Simulation summary

Task: estimate the DD-PBE0 on HSE06 geometries result for the (Hf$_\text{Al}$ + Si$_\text{Al}$) complex in alpha-Al$_{2}$O$_{3}$ (space group R$\bar{3}$c) (charge -1, spin 1/2, about C3 symmetry, nucleus: Si with 3 O at 1.87 Å, part of the defect and with the most spin) (remark: this charge is never the stable one; the isotropic part lacks core polarization).
Answer: A$_{iso}$(²⁹Si) -921 MHz and ²⁹Si dipolar hyperfine coupling T (A∥ = a$_{iso}$ + 2T) -60.2 MHz

Task: estimate the PBEsol ΔSCF on HSE06+D3(BJ) geometries result for a Hf atom (bonded to 5 O at 2.00 to 2.11 Å; 2.0 Å from the defect's centre; 6.2 Å into the amorphous HfO2 from the interface) at an O vacancy (charge 0; 6.4 Å into the amorphous HfO2 from the interface) in a stack of amorphous HfO2 on monolayer WSe2 (remark: atoms' shifts narrowly missed their lab check; one small model of the interface; the frozen core made Hf's shifts 21% too large in test molecules).
Answer: Hf 4f CLS vs. the same atom with the defect absent -0.36 eV, Hf 4f core-level shift in the initial-state approximation, with respect to the same atom in the absence of the defect -0.01 eV and ΔE$_{B}$^final(Hf 4f), screening term only, vs. the same atom without the defect -0.35 eV

Q: What does LDA on r²SCAN+rVV10 geometries give for a free-standing (110) film of 6 cation layers cut from rutile (P42/mnm) TiO2 (2×1 cell, bare, doped with 1 Ta for Ti and 1 N for O per 38 Å² cell, dopants in the second cation layer) (remark: the same calculation in r2SCAN+rVV10 missed its lab check)?
A: The segregation energy from the film center, negative if favorable is -0.151 eV per Ta.

Q: What does PBEsol on HSE06 geometries give for the (La$_\text{Hf}$ + Ti$_\text{Hf}$) complex in hafnon (HfSiO$_{4}$) (charge +1, spin 1, about C1 symmetry, nucleus: O with 1 Si at 1.66 Å and 2 Hf at 2.20 to 2.29 Å, 8.21 Å from the atom with the most spin) (remark: the sign means little, as η is near 1)?
A: The ¹⁷O quadrupolar coupling constant C$_{Q}$ is 3.54 MHz.

Q: What does HSE06-D3(BJ)//r²SCAN+rVV10 give for the etch step (*Ge)2(*GeH)GeF + F(g) → (*Ge)2GeF2 + *GeH• (F• breaking the Ge-Ge dimer bond) on Ge(100)-(2×1) slab fully H-capped at the dimers, one H per dimer atom (1.28 nm² surface cell) (remark: not checked against measurements)?
A: The energy change from the separated reactants to the product is -3.18 eV.

Task: estimate the r2SCAN result for an excess boron atom in a-TiSi (in one cell, at the highest saddle of the easiest endless path, with nearby atoms Si 1.93, Si 2.01, Ti 2.27, Ti 2.38, Ti 2.42, Ti 2.58, Ti 2.85 Å away, without zero-point energy) (remark: not checked against measurements; for H in metallic glasses such barriers are mostly above the measured ones; a learned potential made the glass).
Answer: permeation activation energy per atom, referred to the α-rhombohedral B reference state 1.44 eV and diffusion activation energy E$_{D}$ 2.20 eV

Task: estimate the ωB97M-V/SMD//B3LYP-D4 result for the first intermediate for cleavage by aqueous F⁻ of the Si–Ge bond joining SiF$_{3}$ to Ge(GeH$_{3}$)$_{3}$ in a SiGe cluster model (3 further explicit waters, etchant at 1 mol/L, associative path; at this point: adduct).
Answer: Wiberg bond order (WBO) of the silicon–germanium bond to the leaving group 0.85, IAO net charge q(Si) of the central atom 1.74 e and IAO partial charge of the leaving germanium atom -0.24 e

Task: estimate the optB86b-vdW on r²SCAN geometries result for Au diffusion via vacancies in intermetallic ScAl (space group Pm$\bar{3}$m) (substitutional on the Al site, paired with an Al vacancy, chemical potentials limited by the elemental phases or spontaneous vacancy formation, competing compounds neglected) (remark: the same calculation in r2SCAN missed its lab check; the whole cell distorts, so it may depend on the cell's size; an upper bound; diffusion in real samples may be far faster).
Answer: E$_{a}$ for diffusion, equilibrium c$_{v}$, Sc-rich 2.82 eV and E$_{a}$ for diffusion, equilibrium c$_{v}$, Al-rich 3.77 eV